When Ruddlesden-Popper Sr4Ti3O10 with 2 Ba for Sr in 2 formula units (lowest arrangement found, stress-free, space group I4mm, the ideal Ruddlesden-Popper cell's axes a ≤ b) is calculated with LDA (remark: the same calculation in r2SCAN+rVV10 missed its lab check; functionals disagree on whether it's polar; the cell is polar, so this may be a frozen ferroelectric's response), the soft-mode wavenumber along a is 64 cm⁻¹, the soft-mode frequency along the b axis is 64 cm⁻¹, the soft-mode frequency along the c axis is 187 cm⁻¹, the Δε_soft/ε_ion along a is 0.30, the b-axis soft-mode contribution normalized to the b-axis ionic dielectric constant is 0.30 and the soft-mode dielectric strength normalised to the sum over all polar phonons (E ∥ c) is 0.22.